DFT results

Task: estimate the HSE result for Mo2ReNbSe8 (Pmm2) (-1.5% biaxial strain in the (010) plane).
Answer: calculated band gap 0.00 eV

Q: What does HSE give for ScSbS3 (R3c)?
A: The calculated band gap is 2.33 eV.